Computed values

[r²SCAN] amorphous InGaZnO4 (a-InGaZnO4), Zn atom (bonded to 4 O; 2.98 Å from the defect) at interstitial H (charge -1; as a hydroxyl; nearest metals Ga at 2.5 Å, Ga at 2.5 Å, Zn at 2.6 Å, Zn at 3.0 Å and In at 3.3 Å) (remark: such values missed their lab check; a learned potential made the glass; it may ionize in a larger cell; metals trap two of the electrons, and in HSE06 such forms are almost never as stable as charge +1; includes a lasting rearrangement of the glass): quadrupole coupling C_Q of ⁶⁷Zn = 16.5 MHz, field-gradient asymmetry η = 0.56